Calculated properties

## aqueous conversion of [Mn(H2PO4)(H2O)5]⁺ (octahedral, sextet, ligand bound by 1 phosphoryl O, protonated at phosphoryl O ×2) to [Mn(H2PO4)(H2O)4]⁺ (trigonal bipyramidal, sextet, ligand bound by 1 phosphoryl O, protonated at phosphoryl O ×2), balanced by liquid water; ligand, in any protonation state: phosphate
ωB97M-V/SMD//B3LYP-D4 with no outer waters results
remark: not checked against measurements
standard Gibbs energy change at 25 °C: 18.7 kJ/mol